Calculated properties

compound  space group  method  result
strontium calcium bismuth oxide (Sr2CaBiO6)  P2_1/c  HSE06  maximum magnitude of the atomic-sphere moment μ(O) 0.25 Bohr magnetons
Ba2Ti6O13  C2/m  HSE06  maximum magnitude of the atomic-sphere moment μ(Ti) 0.50 Bohr magnetons